| crystal | space group | system | functional | remark | result |
|---|---|---|---|---|---|
| TiMoCo2Si2 | Pmn21 | (100) surface, 7.2 Å film | revPBE | - | density of states within about 0.2 eV of the Fermi level 0.970 states/eV per atom |
| CuInO2 | #156 | (11-20) surface plane, film 8.6 angstroms in thickness | r2SCAN+SOC | - | density of states within about 0.2 eV of the Fermi level 0.545 states/eV per atom |
| IrNiGe2 | P21/m | - | GGA-PBEsol | - | density of states within about 0.2 eV of the Fermi level 0.274 states/eV per atom |
| Au3Zn | #221 | (111) surface plane, film 7.0 angstroms in thickness | GGA-PBE | doubtful: the k-mesh, or the interpolation on it, may be too coarse | density of states within about 0.2 eV of the Fermi level 0.334 states/eV per atom |
| Heusler TiCo2Sn | - | (110) surface plane, film 6.5 angstroms in thickness | GGA-PBE | - | density of states within about 0.2 eV of the Fermi level 0.648 states/eV per atom; spin polarisation near the Fermi level 2.37 %; largest spin moment on one atom 0.491 μB |
| δ-TiH2 | #225 | (110) surface plane, film 14.1 angstroms in thickness | DFT-LDA | - | density of states within about 0.2 eV of the Fermi level 0.566 states/eV per atom |
| TiNbO4 | Cmmm | (100) surface, 13.1 Å film | GGA-PBEsol | - | density of states within about 0.2 eV of the Fermi level 0.468 states/eV per atom |
| LaIr2Si2 | P4/nmm | - | GGA-PBEsol | - | density of states within about 0.2 eV of the Fermi level 0.597 states/eV per atom |
| NbCd3 | #221 | (111) surface plane, film 4.9 angstroms in thickness | r²SCAN | - | density of states within about 0.2 eV of the Fermi level 0.998 states/eV per atom |
| ordered RuGe0.5Si0.5 | #123 | (110) surface plane, film 6.3 angstroms in thickness | rVV10 | - | density of states within about 0.2 eV of the Fermi level 0.589 states/eV per atom |
| LaO | #225 | (110) surface plane, film 7.2 angstroms in thickness | PBE+D3 | - | density of states within about 0.2 eV of the Fermi level 0.724 states/eV per atom |
| AlB2 | - | (11-20) film, about 8 Å thick, with W for the outermost Al | WC | - | density of states within about 0.2 eV of the Fermi level 0.238 states/eV per atom |
| HfTi2N3 | P-3m1 | (10-10) surface, 7.9 Å film | BLYP | - | density of states within about 0.2 eV of the Fermi level 0.513 states/eV per atom |
| rock-salt HfN | - | - | WC | - | density of states within about 0.2 eV of the Fermi level 0.311 states/eV per atom; mean Fermi velocity 10.76 10⁵ m/s |
| TaMo2S5Se | Cm | sheet, 2 layers | optB88-vdW | - | density of states within about 0.2 eV of the Fermi level 0.359 states/eV per atom |
| Ti3Nb | #139 | - | GGA-PBEsol | - | density of states within about 0.2 eV of the Fermi level 1.693 states/eV per atom |
| ZrTaC2 | P4/mmm | (110) surface, 9.1 Å film | r²SCAN | - | density of states within about 0.2 eV of the Fermi level 0.203 states/eV per atom |
| PdAuSn8 | #21 | (010) surface plane, film 17.7 angstroms in thickness | RPBE | - | density of states within about 0.2 eV of the Fermi level 0.461 states/eV per atom |
| ordered NiGe0.5Si0.5 | #11 | (010) surface plane, film 6.8 angstroms in thickness | GGA-PBEsol | - | density of states within about 0.2 eV of the Fermi level 0.442 states/eV per atom |
| WMoIn2As2 | C2/m | (100) surface, 14.0 Å film | GGA-PBE | - | density of states within about 0.2 eV of the Fermi level 0.645 states/eV per atom |
| Pd4S | #114 | (100) surface plane, film 7.7 angstroms in thickness | r²SCAN | - | density of states within about 0.2 eV of the Fermi level 0.557 states/eV per atom |
| rock-salt ZrN | - | - | PW91 | - | density of states within about 0.2 eV of the Fermi level 0.328 states/eV per atom; mean Fermi velocity 10.30 10⁵ m/s |
| PdSi | Pmmn | (001) surface, 15.0 Å film | WC | - | density of states within about 0.2 eV of the Fermi level 0.177 states/eV per atom |
| CuAuSn | - | (001) thin film, ~13 Å thick ({001} of the parent tetragonal lattice), outermost Sn replaced by Sb | PW91 | doubtful | density of states within about 0.2 eV of the Fermi level 0.387 states/eV per atom |
| L10 NiFe | #123 | (110) surface plane, film 7.0 angstroms in thickness | GGA-PBEsol | - | density of states within about 0.2 eV of the Fermi level 1.063 states/eV per atom; largest spin moment on one atom 2.877 μB |
| alpha-Sr2CrO4 | I4/mmm | (001) surface, 6.4 Å film | r²SCAN | - | density of states within about 0.2 eV of the Fermi level 0.490 states/eV per atom; spin polarisation near the Fermi level 100 %; largest spin moment on one atom 1.988 μB |
| B19 TiPt | - | (001) surface plane, film 14.5 angstroms in thickness | GGA-PBEsol | - | density of states within about 0.2 eV of the Fermi level 1.009 states/eV per atom |
| LiNiAl2 | Fm-3m | (110) surface, 4.2 Å film | GGA-PBEsol | - | density of states within about 0.2 eV of the Fermi level 0.376 states/eV per atom |
| Al2Cu | #12 | (100) surface plane, film 13.4 angstroms in thickness | LDA (VWN) | - | density of states within about 0.2 eV of the Fermi level 0.366 states/eV per atom |
| WP | - | (11-20) film, about 10 Å thick, with N for the outermost P | GGA-PBEsol | - | density of states within about 0.2 eV of the Fermi level 0.780 states/eV per atom |
| bcc Fe | Im-3m | (111) surface, 12.2 Å film | PW91 | - | density of states within about 0.2 eV of the Fermi level 1.014 states/eV per atom; spin polarisation near the Fermi level -2.74 %; largest spin moment on one atom 3.079 μB |
| Ru | Fm-3m | (001) surface, 5.6 Å film | GGA-PBEsol | - | density of states within about 0.2 eV of the Fermi level 1.681 states/eV per atom |